Simulation summary

formula  case  theory  remark  mean polar displacement of Zr along a [Å]  mean polar displacement of Zr along b [Å]  mean polar displacement of Zr along c [Å]
BaZrO₃ in the perovskite structure with 1 Y and 1 F substituting for Zr and O, respectively, per 8 f.u.  most stable configuration found, fully relaxed, monoclinic Cm, pseudocubic a ≤ b ≤ c  DFT (LDA)  not checked against measurements; includes local shifts around the defects  0.013  0.000  0.000